First-principles data

At the HSE level, the (001) surface of VNbO4 [C2/m] (6.2 Å film) shows a largest spin moment on one atom of 1.604 μB.